Calculated properties

rVV10 predicts that orthorhombic Sn2Te in No. 63 has an enthalpy of formation of -0.04 eV per atom.